According to DFT-r2SCAN, a (100) slab of CoPd3Cu2 (space group P4/mmm, No. 123) (outermost layer a half layer of CoCu2, subsurface 3 Pd) has an outward displacement of the outermost Co atoms relative to the slab centre of -0.27 angstrom and an outward displacement of the outermost Cu atoms relative to the slab centre of -0.13 angstrom. According to DFT-r2SCAN, a (110) slab of Ca2Pt6B (space group Fm-3m, No. 225) (outermost layer 2 Pt, subsurface Ca2Pt2B) has an outward displacement of the outermost Pt atoms relative to the slab centre of -0.26 angstrom. At the r²SCAN+rVV10 level, a (101) slab of Ba8Bi4OF2 (space group I4/mmm, No. 139) (outermost layer a half layer of BaO, subsurface Ba) shows an outward displacement of the outermost Ba atoms relative to the slab centre of 0.06 angstrom and an outward displacement of the outermost O atoms relative to the slab centre of -0.13 angstrom. At the DFT-r2SCAN level, a (10-11) slab of ScZr2N3 (space group P-3m1, No. 164) (outermost layer a half layer of N, subsurface Zr, N and Sc) shows an outward displacement of the outermost N atoms relative to the slab centre of -0.12 angstrom. According to r²SCAN+rVV10, a (0001) slab of Ba3ScTe5 (space group P63/mcm, No. 193) (outermost layer a half layer of ScTe2, subsurface Ba3Te3) has an outward displacement of the outermost Sc atoms relative to the slab centre of -0.38 angstrom and an outward displacement of the outermost Te atoms relative to the slab centre of -0.45 angstrom. According to DFT-r2SCAN, a (100) slab of Np(P2S6)2 (space group I41/a, No. 88) (outermost layer PS, subsurface S) has an outward displacement of the outermost S atoms relative to the slab centre of -0.15 angstrom and an outward displacement of the outermost P atoms relative to the slab centre of -0.14 angstrom. According to DFT-r2SCAN, a (10-10) slab of Sc5Bi3S (space group P63/mcm, No. 193) (outermost layer Bi, subsurface Sc) has an outward displacement of the outermost Bi atoms relative to the slab centre of 0.12 angstrom. At the DFT-r2SCAN level, a (001) slab of MgGa2GeN4 (space group I-42m, No. 121) (outermost layer a half layer of Ga, subsurface 2 N) shows an outward displacement of the outermost Ga atoms relative to the slab centre of -0.52 angstrom. According to r²SCAN+rVV10, a (20-1) slab of 1T'-TaTe2 (outermost layer Te, subsurface Te and Te) has an outward displacement of the outermost Te atoms relative to the slab centre of -0.01 angstrom. According to r²SCAN+rVV10, a (001) slab of As2TeSe2 (space group C2/m, No. 12) (outermost layer As, subsurface Se and Te) has an outward displacement of the outermost As atoms relative to the slab centre of -0.09 angstrom. At the r²SCAN+U level, the (001) surface of CaCrSi4O10 (space group P4/ncc) (ending in half a plane of Ca over CrO4) shows an outward displacement of the outermost Ca atoms relative to the slab centre of -0.71 angstrom. According to DFT-r2SCAN, a (10-11) slab of SrCu4As2 (space group R-3m, No. 166) (outermost layer Cu, subsurface As) has an outward displacement of the outermost Cu atoms relative to the slab centre of -0.04 angstrom. According to DFT-r2SCAN, a (100) slab of cubic Laves phase ScIr2 (outermost layer a half layer of Ir, subsurface Sc) has an outward displacement of the outermost Ir atoms relative to the slab centre of -0.13 angstrom. At the DFT-r2SCAN level, a (001) slab of Er2Ni2In (space group Cmmm, No. 65) (outermost layer a half layer of Er, subsurface Ni2In) shows an outward displacement of the outermost Er atoms relative to the slab centre of -0.19 angstrom. At the DFT-r2SCAN level, a (100) slab of Ba2Pd2Ga3 (space group C2/m, No. 12) (outermost layer a half layer of Ga, subsurface Pd) shows an outward displacement of the outermost Ga atoms relative to the slab centre of -0.60 angstrom. At the r²SCAN+rVV10 level, the (111) surface of Cu2SO4 (space group Fddd) (ending in Cu over O) shows an outward displacement of the outermost Cu atoms relative to the slab centre of -0.61 angstrom. At the DFT-r2SCAN level, the (110) surface of MgAl2S4 (space group Pnma) (ending in AlS4 over Mg) shows an outward displacement of the outermost Al atoms relative to the slab centre of -1.00 angstrom. According to DFT-r2SCAN, a (100) slab of Ba2ReO5 (space group Pnma, No. 62) (outermost layer BaO2 (out of BaReO2), subsurface O, Re (out of BaReO2) and BaO) has an outward displacement of the outermost O atoms relative to the slab centre of -0.10 angstrom and an outward displacement of the outermost Ba atoms relative to the slab centre of -0.21 angstrom. At the DFT-r2SCAN level, a (210) slab of TbN (space group Fm-3m, No. 225) (outermost layer TbN, subsurface TbN) shows an outward displacement of the outermost Tb atoms relative to the slab centre of -0.11 angstrom and an outward displacement of the outermost N atoms relative to the slab centre of -0.19 angstrom. According to DFT-r2SCAN, a (0001) slab of ScCo6Ge6 (space group P-62m, No. 189) (outermost layer a half layer of Ge, subsurface Ge) has an outward displacement of the outermost Ge atoms relative to the slab centre of -0.04 angstrom. According to DFT-r2SCAN, a (011) slab of CaSe2O5 (space group Pbca, No. 61) (outermost layer a half layer of O, subsurface a half layer of O and Se) has an outward displacement of the outermost O atoms relative to the slab centre of 0.14 angstrom. At the r²SCAN+U level, a (110) slab of Bi3FeO6 (space group Cmc21, No. 36) (outermost layer O, subsurface Bi, O and Fe) shows an outward displacement of the outermost O atoms relative to the slab centre of -0.32 angstrom. At the DFT-r2SCAN level, a (110) slab of maricite-type AgMgVO4 (outermost layer O, subsurface O) shows an outward displacement of the outermost O atoms relative to the slab centre of 0.08 angstrom. At the DFT-r2SCAN level, the (001) surface of TiNiSi-type LaPtSn (space group Pnma) (ending in PtSn over La) shows an outward displacement of the outermost Pt atoms relative to the slab centre of -0.45 angstrom and an outward displacement of the outermost Sn atoms relative to the slab centre of 0.06 angstrom. According to r²SCAN+U, a (001) slab of Bi2InCrO6 (space group P21/c, No. 14) (outermost layer BiO, subsurface O) has an outward displacement of the outermost Bi atoms relative to the slab centre of 0.13 angstrom and an outward displacement of the outermost O atoms relative to the slab centre of -0.16 angstrom. At the DFT-r2SCAN level, a (100) slab of CoNiAl2 (space group P4/mmm, No. 123) (outermost layer a half layer of Al, subsurface CoNi) shows an outward displacement of the outermost Al atoms relative to the slab centre of -0.16 angstrom. At the DFT-r2SCAN level, the (010) surface of LaGaOSe2 (space group Pca21) (ending in Se over Ga) shows an outward displacement of the outermost Se atoms relative to the slab centre of 0.20 angstrom. At the DFT-r2SCAN level, a (101) slab of beta-BaZn2As2 (outermost layer As, subsurface Zn) shows an outward displacement of the outermost As atoms relative to the slab centre of 0.00 angstrom. At the DFT-r2SCAN level, the (110) surface of pyrite-type PtP2 (space group Pa-3) (ending in P over Pt2P2) shows an outward displacement of the outermost P atoms relative to the slab centre of -0.03 angstrom. According to r²SCAN+U, the (01-15) surface of Ba2La2CoTe2O12 (space group R-3) (ending in O (out of TeO3) over LaO2, Ba, O, TeO2 (out of TeO3), Co, TeO3, O, Ba, LaO2, LaO2, Ba, O, TeO3 and Co) has an outward displacement of the outermost O atoms relative to the slab centre of -0.83 angstrom. According to DFT-r2SCAN, the (001) surface of Ni3Cu (space group C2/m) (ending in half a plane of Cu over Ni) has an outward displacement of the outermost Cu atoms relative to the slab centre of -0.08 angstrom. At the DFT-r2SCAN level, a (0001) slab of Mg3In (space group P63/mmc, No. 194) (outermost layer Mg3In, subsurface Mg3In) shows an outward displacement of the outermost Mg atoms relative to the slab centre of -0.03 angstrom and an outward displacement of the outermost In atoms relative to the slab centre of -0.08 angstrom.